According to PBEsol at r2SCAN's lattice, P incorporated on the O sublattice in α-aluminum oxide (C1-symmetric defect with net charge +1) has a bond length P-O (at the defect) of 1.857 Å.